DFT results

amorphous SiO₂ with a surface Si-CH₃ density of 4.1 nm⁻², C atom (in a molecule with no bond to the surface; bonded to 2 H, C and Si) of intact adsorbed (3-aminopropyl)triethoxysilane, coverage 0.69 per nm² by HSE06 ΔSCF on r²SCAN+rVV10 geometries (remark: not checked against measurements; one small patch, and a learned potential made the glass) => core-level C 1s binding-energy shift (relative to C bonded to 2 H, C and Si in gaseous APTES) -0.65 eV
hydroxylated m-HfO₂(1̄11) with terminal and bridging OH coverages of 2.3 and 2.3 nm⁻², C atom (bonded to 2 H, N and C; one of 4 alike) of intact adsorbed Hf(NEtMe)4, coverage 0.76 per nm² by r²SCAN ΔSCF on r²SCAN+rVV10 geometries (remark: not checked against measurements) => C 1s core-level shift with respect to C bound to 2 H, N and C in gaseous TEMAH -0.60 eV, initial-state part of the C 1s shift (relative to C bonded to 2 H, N and C in gaseous Hf(NEtMe)4) 0.35 eV, final-state (screening) part of the C 1s shift (relative to C bonded to 2 H, N and C in gaseous Hf(NEtMe)4) -0.95 eV
0.25 ML O(hcp)/Ru(0001)-(2×2), C atom (bonded to H, 2 C and Hf; one of 10 alike) of intact adsorbed HfCp2Me2, coverage 0.99 per nm² by RPBE ΔSCF on r²SCAN+rVV10 geometries (remark: not checked against measurements; at best metastable, as a reacted form is lower; the hole is probably overscreened in this small cell) => core-level C 1s binding-energy shift (relative to C bonded to H, 2 C and Hf in gaseous HfCp2Me2, after adding the adsorbate-free surface's work function) 0.22 eV
amorphous Al₂O₃ surface at a coverage of 7.2 OH per nm², C atom (bonded to 2 H, and to O and Al of the surface) of intact adsorbed CH2, coverage 0.90 per nm² by HSE06 ΔSCF on r²SCAN+rVV10 geometries (remark: not checked against measurements; one small patch, and a learned potential made the glass; the surface is metastable, as it has a lower form; at best metastable, as a reacted form is lower; a bond of the surface opens) => ΔEB(C 1s) relative to C bound to 4 H in CH₄(g) -0.38 eV
clean Si-Co-Si trilayer-terminated CoSi₂(111), C atom (bonded to 3 H and C; one of 4 alike) of intact adsorbed Zr(NEtMe)4, coverage 0.91 per nm² by RPBE ΔSCF on r²SCAN+rVV10 geometries (remark: not checked against measurements) => core-level C 1s binding-energy shift (relative to C bonded to 3 H and C in gaseous Zr(NEtMe)4, after adding the adsorbate-free surface's work function) 0.11 eV
Si(100)-(2×1), with one OH and one H on each dimer, and every OH on the same side of the row, C atom (in a molecule with no bond to the surface; bonded to H and 2 O) of intact adsorbed HCOOH, coverage 0.85 per nm² by r²SCAN ΔSCF on r²SCAN+rVV10 geometries (remark: not checked against measurements; at best metastable, as a reacted form is lower; less sure, as electrons probably drifted into a level that the hole pulls down; a charge-transfer final state, so the main line may lie higher) => C 1s core-level shift relative to C bonded to H and 2 O in gas-phase HCOOH -2.95 eV, final-state (screening) part of the C 1s shift (relative to C bonded to H and 2 O in gaseous HCOOH) -3.04 eV
bare Mo(110) surface, C atom (in C8H13Pt; bonded to H, 2 C and Pt, and to Mo of the surface) of the adsorbed product of the step Pt(MeCp)Me3 → Pt(MeCp)Me2* + Me*, coverage 0.89 per nm² by r²SCAN ΔSCF on r²SCAN+rVV10 geometries (remark: not checked against measurements; the product may have lower forms) => core-level C 1s binding-energy shift (relative to C bonded to H, 2 C and Pt in gaseous Pt(MeCp)Me3, 1.43, 1.43 and 2.33 Å from its heavy neighbours, after adding the adsorbate-free surface's work function) -1.02 eV, initial-state part of the C 1s shift (relative to C bonded to H, 2 C and Pt in gaseous Pt(MeCp)Me3, 1.43, 1.43 and 2.33 Å from its heavy neighbours, after adding the adsorbate-free surface's work function) 1.40 eV, final-state (screening) part of the C 1s shift (relative to C bonded to H, 2 C and Pt in gaseous Pt(MeCp)Me3, 1.43, 1.43 and 2.33 Å from its heavy neighbours, after adding the adsorbate-free surface's work function) -2.42 eV
pristine TiN(100), C atom (in C8H10O2Ru; bonded to 3 H and C; 5.6 Å above the adsorbate-free surface's top heavy atom) of the adsorbed product of the step Ru(dmbd)(CO)3 → Ru(dmbd)(CO)2* + CO* (dmbd = 2,3-dimethylbutadiene), coverage 0.86 per nm² by PBEsol ΔSCF on r²SCAN+rVV10 geometries (remark: not checked against measurements; the product may have lower forms; the hole is probably overscreened in this small cell; a charge-transfer final state, so the main line may lie higher) => core-level C 1s binding-energy shift (relative to C bonded to 3 H and C in gaseous Ru(dmbd)(CO)3, after adding the adsorbate-free surface's work function) -2.50 eV
amorphous InGaZnO₄ surface at a coverage of 6.9 OH per nm², C atom (in a molecule with no bond to the surface; bonded to 3 H and Si; one of 6 alike) of intact adsorbed SiMe3(NHSiMe3), coverage 0.86 per nm² by PBEsol ΔSCF on r²SCAN+rVV10 geometries (remark: not checked against measurements; one small patch, and a learned potential made the glass; the surface is metastable, as it has a lower form) => core-level C 1s binding-energy shift (relative to C bonded to 3 H and Si in gaseous SiMe3(NHSiMe3)) -0.42 eV
4H-carborundum (space group No. 186), antisite carbon on the silicon sublattice neighboring a chlorine dopant on a carbon site, 4H polytype, charge +1, on the C site with 4 Si at 1.88 to 1.90 Å and the Si site with 4 C at 1.88 to 1.89 Å, atom: C with 3 C at 1.61 to 1.62 Å, part of the defect by r²SCAN ΔSCF (remark: such values missed their lab check) => C 1s core-level binding energy shift relative to the average over C sites in the perfect crystal 1.52 eV, initial-state contribution to the C 1s core-level shift relative to the average over C sites in the perfect crystal 2.11 eV, final-state relaxation contribution to the C 1s BE shift from the perfect-lattice C site average -0.59 eV
bare m-ZrO₂(1̄11) surface, C atom (in C2H6N; bonded to 3 H and N; C-N 1.43 Å) of reacted Zr(NMe2)4 (split into C6H18N3Zr (on O and Zr) and C2H6N (on Zr)), coverage 0.75 per nm² by r²SCAN ΔSCF on r²SCAN+rVV10 geometries (remark: not checked against measurements; other products may be lower) => binding-energy shift of the C 1s photoelectron peak relative to the C site bonded to 3 H and N in the gas-phase TDMAZ precursor -0.60 eV, initial-state effect on the C 1s XPS shift from C bound to 3 H and N in the free Zr(NMe2)4 molecule 0.74 eV, final-state (screening) part of the C 1s shift (relative to C bonded to 3 H and N in gaseous Zr(NMe2)4) -1.34 eV
bare RuAl(110), C atom (in C6H15O3Si; bonded to 2 H, O and C; one of 3 alike) of reacted Si(OEt)4 (split into C6H15O3Si (on Al and Ru) and C2H5O (on Al and Ru)), coverage 1.00 per nm² by RPBE ΔSCF on r²SCAN+rVV10 geometries (remark: not checked against measurements; other products may be lower) => core-level C 1s binding-energy shift (relative to C bonded to 2 H, O and C in gaseous Si(OEt)4, after adding the adsorbate-free surface's work function) -0.72 eV
dimerized (100) surface of Si₀.₅Ge₀.₅ with (2×1) periodicity and one hydrogen atom adsorbed on each dimer atom, C atom (in C7H7O; bonded to H and 2 C; one of 5 alike) of reacted benzaldehyde (turned into C7H7O (with H from the slab, on Si)), coverage 0.82 per nm² by PBEsol ΔSCF on r²SCAN+rVV10 geometries (remark: not checked against measurements; one random arrangement of the alloy; other products may be lower) => core-level C 1s binding-energy shift (relative to C bonded to H and 2 C in gaseous benzaldehyde, 1.38 and 1.39 Å from its heavy neighbours) -1.56 eV
bare Cu(111) surface, C atom (in CH3; bonded to 3 H, and to 3 Cu of the surface) of reacted ZnMe2 (split into CH3Zn (on Cu) and CH3 (on Cu)), coverage 1.14 per nm² by RPBE ΔSCF on r²SCAN+rVV10 geometries (remark: not checked against measurements; other products may be lower) => core-level C 1s binding-energy shift (relative to C bonded to 3 H and Zn in gaseous ZnMe2, after adding the adsorbate-free surface's work function) -1.23 eV
SiO₂ on the (0001) and (000-1) surfaces of 4H-SiC, C atom (bonded to 1 N at 1.54 Å and 3 Si at 1.90 to 1.94 Å; bonded to the added N; 3.7 Å into the 4H-SiC from the interface at the Si face (0001) of 4H-SiC) at a C vacancy with 3 N in place of 3 Si beside it (charge -3; 3.8 Å into the 4H-SiC from the interface at the Si face (0001) of 4H-SiC) in a stack by r²SCAN ΔSCF on HSE06 geometries (remark: atoms' shifts narrowly missed their lab check; one small model of the interface; includes a wider rearrangement of the stack; atoms move off their sites) => ΔEB(C 1s) relative to the same atom in the defect-free system 0.36 eV
pristine AlN(101̄0), C atom (in C3H7O; bonded to 3 H and C; C-C 1.52 Å) of reacted iPrOH (split into C3H7O (on Al) and H (on N)), coverage 1.08 per nm² by HSE06 ΔSCF on r²SCAN+rVV10 geometries (remark: not checked against measurements; other products may be lower) => core-level C 1s binding-energy shift (relative to C bonded to 3 H and C in gaseous iPrOH) -1.26 eV
p(2×2)-O/Ir(111) (0.25 ML, fcc hollow), C atom (bonded to O and 2 C, and to O of the surface) of intact adsorbed hexafluoroacetylacetone (enol), coverage 0.98 per nm² by RPBE ΔSCF on r²SCAN+rVV10 geometries (remark: not checked against measurements; a bond of the surface opens) => core-level C 1s binding-energy shift (relative to C bonded to O and 2 C in gaseous Hhfac, 1.31, 1.36 and 1.52 Å from its heavy neighbours, after adding the adsorbate-free surface's work function) -1.09 eV
hexagonal La₂O₃(0001) hydroxylated to 10.0 OH groups/nm², C atom (in C9H17N2Zr; bonded to H, 2 C and Zr; one of 5 alike) of the adsorbed product of the step O-H* + ZrCp(NMe2)3 → O-Zr(C5H5)(NMe2)2* + HNMe2, coverage 0.83 per nm² by HSE06 ΔSCF on r²SCAN+rVV10 geometries (remark: not checked against measurements; one of several forms of this termination; the surface is metastable, as it has a lower form; the product may have lower forms; a little less sure, as it converged slowly) => core-level C 1s binding-energy shift (relative to C bonded to H, 2 C and Zr in gaseous ZrCp(NMe2)3) -1.42 eV
β-Si₃N₄(0001) (6.0 NH₂/nm², 6.0 NH/nm²), C atom (in C4H10AlO; bonded to H, O and 2 C) of the adsorbed product of the step N-H* + AlMe2(OiPr) → N-AlMe(OiPr)* + CH4, coverage 0.67 per nm² by PBEsol ΔSCF on r²SCAN+rVV10 geometries (remark: not checked against measurements; the product may have lower forms) => carbon 1s core-electron binding energy shift (ΔCEBE) relative to C bonded to H, O and 2 C in gaseous (CH3)2AlOCH(CH3)2 -1.69 eV